We ran transition-state theory on HSE06-D3(BJ)//r2SCAN+rVV10 on the etch step (*Si)3SiCl + H2O(g) + H2O(g) → (*Si)3Si(OH) + HCl(g) + H2O(g) (H2O replacing Cl, with a second H2O as the proton's relay) on Si(111), with one Cl on each top Si atom (1.15 nm² cell) (remark: r2SCAN+rVV10 missed its lab check on barriers) and found that its log10 k_ads→TS (s⁻¹) at 25 °C, adsorbed state as reactant is -6.0, its log10 k_ads→TS (s⁻¹) at 250 °C, adsorbed state as reactant is 0.8 and its log10 k_ads→TS (s⁻¹) at 600 °C, adsorbed state as reactant is 4.4.